PBEsol+D3(BJ) run on CH₄N₂Se (space group Pmc2₁), on the lattice of CH4N2S (remark: doubtful: a control may not isolate what it is meant to, or may not be quite as described) finished: CBM effective mass = 1.34 mₑ
r²SCAN run on Pb₅SSeTe₃ (space group R3m) finished: CBM effective mass = 0.39 mₑ
PBEsol run on La₂TaNbN₄O₂ (space group Pm), on the lattice of Y2TaNbN4O2 finished: CBM effective mass = 0.80 mₑ
r²SCAN run on CdMg3S3Se (space group Amm2) finished: CBM effective mass = 0.23 mₑ
HSE12 run on LaBr3 (space group R-3) finished: CBM effective mass = 1.86 mₑ
WC run on H₈P₂ClF (space group F4̄3m) finished: CBM effective mass = 0.72 mₑ
LDA run on In2PbCl2Br2 (space group C2/m), +2.4% biaxial strain in the (001) plane finished: CBM effective mass = 0.50 mₑ
rev-vdW-DF2 run on Sn₃S₂Se₄ (space group P3m1) finished: CBM effective mass = 0.30 mₑ
PBEsol run on Sc3GaAl2N6 (space group Cm), +0.8% uniaxial strain along [001] finished: CBM effective mass = 0.73 mₑ
rev-vdW-DF2 run on PoBiBr (space group P3m1), +1% uniaxial strain along [11-20] finished: CBM effective mass = 0.12 mₑ
LDA run on YLiO₂ (space group P6₃/mmc) finished: CBM effective mass = 0.50 mₑ
r2SCAN+rVV10 run on CoTeBr (space group P3m1) finished: CBM effective mass = 1.76 mₑ
r²SCAN run on Ga6AsSb5 (space group Pmm2) (remark: doubtful: the gap is so narrow that the bands may be inverted) finished: CBM effective mass = 0.02 mₑ
PBEsol run on Sn2Ge2SeTe3 (space group Cm) (remark: doubtful: the gap is so narrow that the bands may be inverted) finished: CBM effective mass = 0.13 mₑ
rev-vdW-DF2 run on high-temperature La₂WO₆, -0.75% biaxial strain in the (001) plane finished: CBM effective mass = 1.41 mₑ
PBEsol run on AuGaOS (space group P2₁/c) finished: CBM effective mass = 0.65 mₑ
BEEF-vdW run on Cd₄ZnS₅ (space group I4̄m2) finished: CBM effective mass = 0.13 mₑ
GFN1-xTB (tight binding) run on B₇N₄P₃ (space group I4̄m2), +1% uniaxial strain along [100] finished: CBM effective mass = 2.19 mₑ
r²SCAN run on titanite-type CaGe₂O₅ (space group C2/c), +2.4% biaxial strain in the (100) plane finished: CBM effective mass = 0.33 mₑ
LAK run on MgBeSi2As4 (space group I-4), -2% biaxial strain in the (001) plane finished: CBM effective mass = 0.35 mₑ
r²SCAN run on cubic KMnCl₃, -1% biaxial strain in the (111) plane (remark: doubtful) finished: CBM effective mass = 2.97 mₑ
PBEsol run on FrK₂AgAu₂Sb₂ (space group C2/m) finished: CBM effective mass = 0.18 mₑ
TASK run on HgSe (space group P3₂21), +0.8% uniaxial strain along [1-100] finished: CBM effective mass = 0.52 mₑ [experimental value: unstrained HgSe (zinc blende, F-43m): electron mass = 0.03 m_e]
PBEsol run on Ba₂GeSe₄ (space group P2₁/m), +3% biaxial strain in the (100) plane, other dimensions held finished: CBM effective mass = 0.33 mₑ
r²SCAN run on NaAg2YCl6 (space group R3) finished: CBM effective mass = 0.45 mₑ
HSE06 run on Sr₂Ca₂Sb₂Se (space group I4/mmm), on the lattice of Sr2Ca2Sb2S finished: CBM effective mass = 0.27 mₑ
MS0 run on La₃LuSc₂O₉ (space group P3m1), -3% biaxial strain in the (0001) plane finished: CBM effective mass = 1.67 mₑ
PBEsol run on γ-Mg₂GeO₄, at 10 GPa finished: CBM effective mass = 0.34 mₑ
HSE06+D3(BJ) run on C₇H₄I₂Se (space group P2₁/m) finished: CBM effective mass = 1.55 mₑ
r²SCAN run on BaCaSn₂O₆ (space group P4/mmm) finished: CBM effective mass = 0.22 mₑ
LDA run on AlPSe (space group P2₁/m) finished: CBM effective mass = 0.33 mₑ
r²SCAN run on KNaCu₂S₂ (space group Pnnm) finished: CBM effective mass = 0.18 mₑ